We ran DFT-PBEsol on KNa2Ag2Cl5 in I4/mmm (remark: without LO-TO splitting) and found that its highest zone-center phonon is 258 cm-1. We ran DFT (r2SCAN) on Na3Mg2TaO6 in C2/m (remark: without LO-TO splitting) and found that its highest zone-center phonon is 711 cm-1. When K₂HgSe₂ in Pbam is calculated with r²SCAN+rVV10 (remark: without LO-TO splitting), the highest zone-center phonon is 254 cm-1. When pyrite-type ZnO₂ is calculated with DFT (r2SCAN) (remark: without LO-TO splitting), the highest zone-center phonon is 882 cm-1. We ran DFT (r2SCAN) on Cu₂AuVSe₄ in P4̄2m (remark: without LO-TO splitting) and found that its highest zone-center phonon is 331 cm-1. We ran DFT (r2SCAN) on Ac(CN2)Cl in P21/m (remark: without LO-TO splitting) and found that its highest zone-center phonon is 2061 cm-1. When K₂TiSi₃O₉ in P6₃/m is calculated with hybrid DFT (HSE06) (remark: without LO-TO splitting), the highest zone-center phonon is 1178 cm-1. When Y₂SiO₄(CO₃) in P1̄ is calculated with DFT (r2SCAN) (remark: without LO-TO splitting), the highest zone-center phonon is 1480 cm-1.